## Nb5Al [Cmmm, orthorhombic]
HSEsol results
electronic DOS in a window of about ±0.2 eV centered on the Fermi energy: 0.718 states/eV per atom

## Ba2Pt6AlP [R-3m, rhombohedral]
HSE results
electronic DOS in a window of about ±0.2 eV centered on the Fermi energy: 0.284 states/eV per atom

## (001)-oriented BaPtIn2 surface [Cmcm, orthorhombic], 12.0 Å film
GGA-PBEsol results
electronic DOS in a window of about ±0.2 eV centered on the Fermi energy: 0.583 states/eV per atom

## (100)-oriented PdGa3 surface [Cmcm, orthorhombic], 8.5 Å film
r2SCAN+SOC results
electronic DOS in a window of about ±0.2 eV centered on the Fermi energy: 0.261 states/eV per atom

## (001)-oriented Sc2IrO6 surface [P42/mnm, tetragonal], 9.3 Å film
r²SCAN results
electronic DOS in a window of about ±0.2 eV centered on the Fermi energy: 0.776 states/eV per atom

## (11-20)-oriented LaZnSi surface [P63/mmc, hexagonal], 4.2 Å film
GGA-PBEsol results
electronic DOS in a window of about ±0.2 eV centered on the Fermi energy: 1.013 states/eV per atom

## (001)-oriented Ba8Ca surface [I4/mmm, tetragonal], 9.4 Å film
r2SCAN+SOC results
electronic DOS in a window of about ±0.2 eV centered on the Fermi energy: 1.527 states/eV per atom

## (001)-oriented Ni4CuSe8 surface [F-43m, cubic], 9.9 Å film
r²SCAN results
electronic DOS in a window of about ±0.2 eV centered on the Fermi energy: 0.498 states/eV per atom

## Pd3Sb2 [Ibam, orthorhombic]
HSE results
electronic DOS in a window of about ±0.2 eV centered on the Fermi energy: 0.335 states/eV per atom

## Sc5Pd4Al, (101) thin film, about 10 Å thick ({510} on the underlying cubic axes)
LDA results
electronic DOS in a window of about ±0.2 eV centered on the Fermi energy: 0.814 states/eV per atom

## LaIrZn [P-6m2, hexagonal]
LDA results
electronic DOS in a window of about ±0.2 eV centered on the Fermi energy: 0.469 states/eV per atom
Fermi velocity averaged over the Fermi surface: 4.118 10⁵ m/s

## ZrMnRh2 [Fm-3m, cubic]
GGA-PBEsol results
electronic DOS in a window of about ±0.2 eV centered on the Fermi energy: 0.356 states/eV per atom
Fermi velocity averaged over the Fermi surface: 4.180 10⁵ m/s
spin polarization around the Fermi energy: -36.89 %
largest on-site spin moment: 3.900 Bohr magnetons

## Ta2Te3 [P21/m]
HSE06+D3(BJ) results
electronic DOS in a window of about ±0.2 eV centered on the Fermi energy: 0.277 states/eV per atom

## (11-20)-oriented SrZn3 surface [R-3m, rhombohedral], 4.3 Å film
r2SCAN+SOC results
electronic DOS in a window of about ±0.2 eV centered on the Fermi energy: 0.791 states/eV per atom

## Rh5Pd [P4/mmm], (110) surface, 5.7 Å film
r²SCAN results
remark: doubtful
electronic DOS in a window of about ±0.2 eV centered on the Fermi energy: 1.592 states/eV per atom

## HfCuZn [P-62m, hexagonal]
vdW-DF3-opt2 results
electronic DOS in a window of about ±0.2 eV centered on the Fermi energy: 0.642 states/eV per atom

## MnFeAl2 [Fm-3m, cubic]
HSE results
electronic DOS in a window of about ±0.2 eV centered on the Fermi energy: 0.288 states/eV per atom
spin polarization around the Fermi energy: -37.79 %
largest on-site spin moment: 3.594 Bohr magnetons

## (010)-oriented HfNbTi2C4 surface [Cm, monoclinic], 6.3 Å film
GGA-PBEsol results
electronic DOS in a window of about ±0.2 eV centered on the Fermi energy: 0.458 states/eV per atom

## (10-10)-oriented Zr3Ru2NiGa3 surface [P-62m, hexagonal], 6.1 Å film
optPBE-vdW results
electronic DOS in a window of about ±0.2 eV centered on the Fermi energy: 0.644 states/eV per atom

## (110)-oriented ScZr4Cu surface [P4/mmm, tetragonal], 8.9 Å film
r2SCAN+SOC results
electronic DOS in a window of about ±0.2 eV centered on the Fermi energy: 1.321 states/eV per atom

## (101)-oriented Nb5Te4 surface [I4/m, tetragonal], 10.3 Å film
GGA-PBEsol results
electronic DOS in a window of about ±0.2 eV centered on the Fermi energy: 0.695 states/eV per atom

## RuNi2Cu [P-6m2, hexagonal]
PBEsol+SOC results
electronic DOS in a window of about ±0.2 eV centered on the Fermi energy: 1.050 states/eV per atom

## ScZr5Rh6 [Cmmm], (010) surface, 20.7 Å film
r2SCAN+SOC results
electronic DOS in a window of about ±0.2 eV centered on the Fermi energy: 0.742 states/eV per atom

## Au6GeBi2 [P-3m1, trigonal]
HSE12 results
electronic DOS in a window of about ±0.2 eV centered on the Fermi energy: 0.229 states/eV per atom

## Y4PdCu2Zn, (11-20) film, about 7 Å thick ({110} on the underlying cubic axes), with Li for the outermost Cu
HSE results
electronic DOS in a window of about ±0.2 eV centered on the Fermi energy: 0.549 states/eV per atom
spin polarization around the Fermi energy: 10.49 %
largest on-site spin moment: 0.144 Bohr magnetons

## (010)-oriented ordered NiGe0.5Si0.5 surface [Pmc21, orthorhombic], 16.9 Å film
LDA results
electronic DOS in a window of about ±0.2 eV centered on the Fermi energy: 0.426 states/eV per atom

## (100)-oriented UWC2 surface [Pnma, orthorhombic], 11.2 Å film
LDA (VWN) results
electronic DOS in a window of about ±0.2 eV centered on the Fermi energy: 1.236 states/eV per atom

## NbCo3, (0001) thin film, about 14 Å thick, with Cu for the outermost Co
GGA-PBEsol results
electronic DOS in a window of about ±0.2 eV centered on the Fermi energy: 0.678 states/eV per atom
spin polarization around the Fermi energy: -1.93 %
largest on-site spin moment: 0.549 Bohr magnetons

## (101)-oriented Co3PdNi2 surface [P4/mmm, tetragonal], 9.8 Å film
HSE results
electronic DOS in a window of about ±0.2 eV centered on the Fermi energy: 0.282 states/eV per atom
spin polarization around the Fermi energy: -20.39 %
largest on-site spin moment: 2.219 Bohr magnetons

## Nd2Fe2O3Se2 [I4/mmm], (100) surface, 3.9 Å film
EV93 results
electronic DOS in a window of about ±0.2 eV centered on the Fermi energy: 0.290 states/eV per atom
spin polarization around the Fermi energy: 22.18 %
largest on-site spin moment: 3.308 Bohr magnetons

## Ni5SiSe2 [I4/mmm], sheet, 2 layers
r²SCAN results
electronic DOS in a window of about ±0.2 eV centered on the Fermi energy: 0.548 states/eV per atom

## (110)-oriented Li2CdSb surface [Fm-3m, cubic], 9.5 Å film
LDA results
electronic DOS in a window of about ±0.2 eV centered on the Fermi energy: 0.325 states/eV per atom